## OsSi15C16 (space group Cm), (041) surface
r2SCAN results
specific surface energy: 2.5 J/m²

## HgPbAg2Se2S2 (space group C2), (001) surface plane
r2SCAN+rVV10 results
specific surface energy: 0.3 J/m²

## Be17Mg2 (space group R-3m), (11-23) surface plane
r2SCAN+rVV10 results
specific surface energy: 2.0 J/m²

## AlGa2AsTe3 (space group Cm), (010) surface plane
r2SCAN results
specific surface energy: 0.5 J/m²

## ordered Hf0.25Ti0.75O2 (space group P-1), (010) surface plane
r2SCAN results
specific surface energy: 0.9 J/m²

## ErLu2Fe9 (space group R-3m), (02-21) surface
r2SCAN results
specific surface energy: 1.9 J/m²

## B8 MgTe, (20-23) surface plane
r2SCAN+rVV10 results
specific surface energy: 0.6 J/m²

## ordered Sc1.5In0.5N (space group P6_3/mmc), (10-10) surface plane
r2SCAN results
specific surface energy: 1.3 J/m²